Computed values

We ran vdW-DF2 on O₄PbZn₃ in P4̄m2, No. 115 and found that its calculated band gap is 0.58 eV.